* Pb6 S1 Se2 Te3 (P1), substitutional arsenic impurity at the tellurium site (As_Te) (site 2 of 3), 1/6 substitution: mBEEF (remark: doubtful: it includes the strain energy of another functional's geometry) substitutional energy 1.2 eV